compound, space group, theory, result
MnFe3N4, "I-42m, tetragonal", r2SCAN, on-site magnetic moment m_Mn -2.88 μB; on-site magnetic moment m_N 0.11 μB
Sr3MgIr8, "R3m, rhombohedral", r2SCAN, NN Ir–Ir separation 2.62 Å; minimum Mg–Ir interatomic distance 3.03 Å; minimum Sr–Ir interatomic distance 3.05 Å
W3MoTe4Se4, P3m1, r²SCAN+rVV10, incompressibility 46 GPa
Fe2Sc2O7, Fd-3m, r²SCAN+U, minimum Fe–O interatomic distance 1.91 Å; minimum Sc–O interatomic distance 2.10 Å